monoclinic TlAuSe (C2/m), bismuth-for-selenium substitution, 1 of 12 replaced by WC => DOS near EF (about ±0.4 eV) 0.140 states/eV per atom
monoclinic Hf2TiSi2 (C2/m) by DFT-PBEsol => DOS near EF (about ±0.4 eV) 0.655 states/eV per atom
tetragonal La4Ni3O8 (I4/mmm), arsenic-for-oxygen substitution (site 1 of 3), 1 of 16 replaced by DFT-HSE06 (remark: doubtful: the cells may differ in a second way, such as a distortion that only some of them made, so their differences needn't come from the stated change) => total magnetization of the cell 1.454 Bohr magnetons, maximum local spin moment 1.104 Bohr magnetons
monoclinic ordered Sn0.5Ge0.5SSe (P21/m), indium-for-tin substitution, 1 of 4 replaced by r²SCAN+rVV10 => substitutional energy 0.2 eV